## SrPt3P (C2/m), neutral Ar interstitial, 30-atom cell
DFT (r2SCAN) results
greatest distance moved by any host atom: 0.646 angstrom

## Na₂CdSiSe₄ (I-42m), neutral Cu in an interstitial position (Cuᵢ), 32-atom cell
DFT (r2SCAN) results
greatest distance moved by any host atom: 1.159 angstrom

## In₄GaBAs₆ (P1), neutral As vacancy defect (Vac_As) (site 5 of 6), 36-atom cell
DFT (r2SCAN) results
greatest distance moved by any host atom: 0.934 angstrom

## Al2BP2As (P3m1), neutral B vacancy, 54-atom cell
DFT (r2SCAN) results
greatest distance moved by any host atom: 0.310 angstrom

## Pb2AlTaO6 (Fm-3m), neutral O interstitial, 30-atom cell
hybrid DFT (HSE06) results
greatest distance moved by any host atom: 0.451 angstrom

## Ni₂AuInSb (P3m1), neutral interstitial Ni (Niᵢ), 45-atom cell
DFT (r2SCAN) results
greatest distance moved by any host atom: 0.124 angstrom

## ordered InP₀.₁₂₅As₀.₇₅Sb₀.₁₂₅ (Pmm2), neutral F in an interstitial position (Fᵢ), 32-atom cell
DFT (r2SCAN) results
greatest distance moved by any host atom: 0.272 angstrom

## RbNaTeBr₆ (P312), neutral interstitial Rb (Rbᵢ), 27-atom cell
DFT (r2SCAN) results
greatest distance moved by any host atom: 0.461 angstrom

## MgZn6Se7 (R3m), neutral H interstitial, 42-atom cell
DFT (r2SCAN) results
greatest distance moved by any host atom: 0.399 angstrom

## Mo3Cu4Al4 (Cm), neutral Al-on-Mo antisite (site 3 of 3), 33-atom cell
DFT (r2SCAN) results
greatest distance moved by any host atom: 0.196 angstrom

## Y₆RhTe₂ (P31m), neutral interstitial Rh (Rhᵢ), 27-atom cell
DFT (r2SCAN) results
greatest distance moved by any host atom: 0.481 angstrom

## Sr₈PtBi₅ (I-4), neutral interstitial Pt (Ptᵢ), 28-atom cell
DFT (r2SCAN) results
greatest distance moved by any host atom: 0.402 angstrom

## AcHgO₆I (P312), neutral interstitial Ac (Acᵢ), 27-atom cell
DFT (r2SCAN) results
greatest distance moved by any host atom: 0.931 angstrom

## Hf₃ZrIn₃ (P6₃/m), neutral interstitial Zr (Zrᵢ), 28-atom cell
DFT (r2SCAN) results
greatest distance moved by any host atom: 0.956 angstrom

## Cd₃Sn₃WO₁₂ (R3), neutral interstitial O (Oᵢ), 38-atom cell
hybrid DFT (HSE06) results
greatest distance moved by any host atom: 1.034 angstrom

## barium yttrium oxide (Cmcm), neutral H in an interstitial position (Hᵢ), 28-atom cell
DFT (r2SCAN) results
greatest distance moved by any host atom: 0.233 angstrom

## In₂Ga₄P₃As₃ (P-4m2), neutral interstitial P (Pᵢ), 24-atom cell
DFT (r2SCAN) results
greatest distance moved by any host atom: 1.121 angstrom

## Sc₈Se (P-62m), neutral Sc vacancy defect (Vac_Sc) (12-fold site), 27-atom cell
DFT (r2SCAN) results
greatest distance moved by any host atom: 0.126 angstrom

## Ti₃MoCo₂Cu₂ (P4mm), neutral Mo vacancy defect (Vac_Mo), 32-atom cell
DFT (PBEsol) results
greatest distance moved by any host atom: 0.119 angstrom

## Na₃NbSe₄ (I-43m), neutral Se vacancy defect (Vac_Se), 32-atom cell
DFT (r2SCAN) results
greatest distance moved by any host atom: 0.202 angstrom

## Cs₂NaAsBr₆ (Fm-3m), neutral interstitial Br (Brᵢ), 30-atom cell
DFT (PBEsol) results
greatest distance moved by any host atom: 1.094 angstrom

## TaPd₆Zn (P4/mmm), neutral C in an interstitial position (Cᵢ), 32-atom cell
DFT (r2SCAN) results
greatest distance moved by any host atom: 0.143 angstrom

## ordered GaP₀.₂₅As₀.₇₅ (Pm), neutral interstitial As (Asᵢ), 32-atom cell
DFT (PBEsol) results
greatest distance moved by any host atom: 1.871 angstrom

## Hf₅Pt₃ (P6₃/mcm), neutral interstitial Hf (Hfᵢ), 32-atom cell
DFT (r2SCAN) results
remark: doubtful: the result may have an error that comes from the set-up or the analysis
greatest distance moved by any host atom: 1.927 angstrom